Computed values

At the r2SCAN+rVV10//rev-vdW-DF2 level, the loss of one O atom from adsorbed CO2 to the Rh(111) surface, leaving CO* and O*, at an oxygen precoverage of 9.9 atoms per nm² (1.01 nm² cell) (remark: not checked against measurements; the layer rearranges into a higher form than its reference, and a lower one may exist; the search may have missed a lower arrangement of the layer; the slab's lower magnetic state isn't used) shows a ΔEr (each adsorbed species calculated separately) of 0.92 eV. At the r2SCAN+rVV10 level, the etch step F2(g) → F (on the site's neighbour Si) + F (on the site's own Si), with the surface's Si-Si parted (the first reaction of F2 near the Si-Si dimer bond of (*Si)2(*SiH)SiH; doped with As; As in place of a subsurface Si, two bonds from the site) on dimerized Si(100)-(2×1) with one terminal Si-H bond per dimer atom (1.18 nm² cell) (remark: not checked against measurements; a state is metallic, and so sensitive to the k-mesh; for very heavy doping, and the dopant's effect is uncertain by about 0.1 eV) shows a reaction energy ΔEr (product relative to isolated reactants) of -6.82 eV. At the optB88-vdW//rev-vdW-DF2 level, cleavage of Zr(C2H5)Cl3* into Zr(C2H4)Cl3* + H* on a D0₂₃ ZrAl3(110) slab terminated by Al (remark: this method puts whole depositions too far uphill) shows a ΔEr (each adsorbed species calculated separately) of -0.04 eV. According to rev-vdW-DF2, the reaction CH2CH* → CH2* + CH* on Ir(100) (remark: not checked against measurements) has a ΔEr (each adsorbed species calculated separately) of -0.42 eV.